Crystal & Case & Method & Remark & Core-level Al 2p3/2 binding-energy shift (relative to the substrate's own line) [eV] \\
\hline
Al₂O₃ (amorphous, bare surface) & surface Al atom (bonded to 3 O, and to Cl of the adsorbate; 0.2 Å below the adsorbate-free surface's top heavy atom) beside intact adsorbed AlMe2Cl, surface coverage 0.90 nm⁻² & HSE06 ΔSCF on r²SCAN+rVV10 geometries & its lab check passed, but had no case like this; one small patch, and a learned potential made the glass; at best metastable, as a reacted form is lower & 0.03 \\